{"formula": "Hf3ScTi4P4", "sg": "I4mm", "xc": "r2SCAN+SOC", "E_f [eV per atom]": -1.22}
{"formula": "BeCdZn2Te4", "sg": "R3m", "xc": "MACE-MPA-0 (machine-learned potential)", "E_f [eV per atom]": -0.41}
{"formula": "zinc hexafluorosilicate", "sg": "R-3", "xc": "RPA@r2SCAN", "E_f [eV per atom]": -3.07}
{"formula": "Li2ZnIn2Se4S", "sg": "Cm", "xc": "r2SCAN+D3(BJ)", "remark": "doubtful: it includes the strain energy of another functional's geometry", "E_f [eV per atom]": -1.02}